| Compound | Symmetry | System | Theory | Result |
|---|---|---|---|---|
| FeGaAl | I4mm | at 8 GPa | PBEsol+DMFT | largest persistent d-electron local moment in the paramagnet 0.133 Bohr magnetons; maximum instantaneous local moment of a d shell 1.616 Bohr magnetons; mass enhancement m*/m 1.390 |
| cubic Ba$_2$RuFeO$_6$ | Fm-3m, #225 | - | PBEsol+DMFT | largest persistent d-electron local moment in the paramagnet 4.628 Bohr magnetons; maximum instantaneous local moment of a d shell 4.665 Bohr magnetons |
| rhombohedral LiVSe$_2$ | R3m, #160 | - | PBEsol+DMFT | largest persistent d-electron local moment in the paramagnet 0.117 Bohr magnetons; maximum instantaneous local moment of a d shell 1.911 Bohr magnetons |
| Mo2V2C3 | R3m | - | PBEsol+DMFT | largest persistent d-electron local moment in the paramagnet 0.208 Bohr magnetons; maximum instantaneous local moment of a d shell 1.761 Bohr magnetons; mass enhancement m*/m 1.181 |